Computed values

| compound | space group | case | functional | average isomer shift relative to CaSnO<sub>3</sub> or SnO<sub>2</sub> [mm/s] |
|---|---|---|---|---|
| Sn2(SO4)3 | R-3 | 119Sn Mössbauer spectrum | r2SCAN | 2.07 |
| La2Rh4ZnSn3 | P-4m2 | 119Sn Mössbauer spectrum | r2SCAN | 1.68 |
| orthorhombic CoLa<sub>2</sub>Sn<sub>4</sub> | Amm2, No. 38 | 119Sn Mössbauer parameters | r2SCAN | 2.02 |
| Remeika phase Co<sub>4</sub>Sm<sub>3</sub>Sn<sub>13</sub> | - | 119Sn Mössbauer parameters | r2SCAN | 2.15 |
| orthorhombic Ga<sub>3</sub>La<sub>2</sub>Sn<sub>3</sub> | Pmmm, No. 47 | 119Sn Mössbauer parameters | r2SCAN | 2.29 |
| Y2In3Sn3 | Pmmm | 119Sn Mössbauer spectrum | r2SCAN | 2.40 |
| monoclinic Ir<sub>2</sub>RhSn<sub>4</sub> | C2/m, No. 12 | 119Sn Mössbauer parameters | r2SCAN | 1.88 |
| SrZn2Sn2 | P4/nmm | 119Sn Mössbauer spectrum | r2SCAN | 2.02 |
| La3Co4Sn13 | Pm-3n | 119Sn Mössbauer spectrum | r2SCAN | 2.19 |
| orthorhombic Mg<sub>3</sub>Sn<sub>8</sub>Sr<sub>3</sub> | Immm, No. 71 | 119Sn Mössbauer parameters | r2SCAN | 2.36 |
| Sr2PdSn6 | Amm2 | 119Sn Mössbauer spectrum | r2SCAN | 2.16 |
| monoclinic Ba<sub>2</sub>Sc<sub>3</sub>Sn<sub>4</sub> | P2<sub>1</sub>/c, No. 14 | 119Sn Mössbauer parameters | r2SCAN | 1.92 |
| orthorhombic Ir<sub>2</sub>Sc<sub>5</sub>Sn<sub>4</sub> | Pbam, No. 55 | 119Sn Mössbauer parameters | r2SCAN | 1.86 |
| monoclinic Ir<sub>3</sub>PdSn<sub>4</sub> | P2/m, No. 10 | 119Sn Mössbauer parameters | r2SCAN | 1.69 |
| monoclinic GeS<sub>6</sub>Sn<sub>4</sub> | Cc, No. 9 | 119Sn Mössbauer parameters | r2SCAN+rVV10 | 3.47 |
| orthorhombic Ga<sub>3</sub>Nb<sub>10</sub>Sn<sub>3</sub> | Fmm2, No. 42 | 119Sn Mössbauer parameters | r2SCAN | 1.56 |